Within r2SCAN+rVV10, At1 Br1 La1 (Cmcm) is found to have a real part ε_1 of the complex permittivity for 633 nm light of 2.7 and an imaginary part of the dielectric constant at a wavelength of 633 nm of 2.4.

Al1 Sn1 Sr1 Zn2 (I4mm) was studied in r2SCAN meta-GGA, where its worst-axis resistivity scaling figure of merit ρ_0 × λ equals 32.5 ×10⁻¹⁶ Ω m².